Calculated properties

## W-Mo-Cr compound WMoCr in P3m1
hybrid DFT (HSE06) results
N(E) within ~0.2 eV of E_F: 0.302 states/eV per atom

## HfAuZn4 in P6/mmm, (11-20) surface, 4.3 Å film
HISS results
N(E) within ~0.2 eV of E_F: 0.434 states/eV per atom